Simulation summary

* Ga3As2Sb (space group P31m): DFT (PBEsol) formation energy per atom -0.2 eV atom⁻¹